Computed values

[DFT-PBE] vanadium(IV) oxide(R), (001) facet, 5.7 Å film: E_vac − EF = 4.86 eV [observed: VO2 (P21/c): work function 4.81 eV]